Simulation summary

When a freestanding sheet of SnGeBi$_4$S$_8$ is calculated with HSE06 hybrid DFT, the theoretical smallest direct gap is 1.338 eV.